Simulation summary

Formula & Space group & Case & Method & Remark & Result \\
\hline
SrFePtP2 & I-4m2 & - & HSE06 & - & elastic constant C33 109.6 GPa; elastic constant C44 39.91 GPa; Poisson's ratio (Hill average) 0.257; longitudinal speed of sound in a polycrystal 4.804 km/s; transverse speed of sound in a polycrystal 2.749 km/s; elastic Debye temperature 349.9 K \\
TiTaWGa & F-43m & same cell size and shape as TiTaWAl & r2SCAN & doubtful: the average over energy may be far from the value at the Fermi level itself, and can even change the other way & density of states within about 0.2 eV of the Fermi level 0.368 states/eV per atom \\
Rb2ZrCl6 & R-3 & - & PET-MAD-S 1.6+D3(BJ) (machine-learned potential) & without LO-TO splitting & highest zone-center phonon 335 cm-1 \\
CdB2SiO6 & R-3 & - & PBEsol & - & hole mass (harmonic mean over directions) 1.668 m_e; shear modulus (Hill average) 81.54 GPa; Young's modulus (Hill average) 211.2 GPa; elastic constant C11 409.2 GPa; elastic constant C12 131.1 GPa \\